DFT results

Crystal, System, Functional, Remark, Number of back bonds broken in the simulation cell
"fluorinated anatase TiO2(001) with 4.7 terminal F per nm², after replacement of 4.7 O per nm² by 2 F each", "periodic surface cell, 1.28 nm² in area", r2SCAN+rVV10, "a rebuilt layer, which a real surface needn't reach", 1
"Si(111), with one OH on each top Si atom, after replacing 7.8 OH per nm² by F", 1.15 nm² cell, r2SCAN+rVV10, -, 0
"initially bare GaN(10-10), after replacing 2 N by 3 O at 6.1 places per nm²", "periodic surface cell, 0.99 nm² in area", r2SCAN+rVV10, -, 0
"H-covered ZrN(100) at a coverage of 19.1 H atoms/nm², starting from the clean surface", "periodic surface cell, 0.84 nm² in area", r2SCAN+rVV10, "a rebuilt layer, which a real surface needn't reach", 8
rearranged bare β-Si3N4(0001) after hydrogen adsorption to a coverage of 4.0 nm⁻², "periodic surface cell, 1.50 nm² in area", r2SCAN+rVV10, -, 0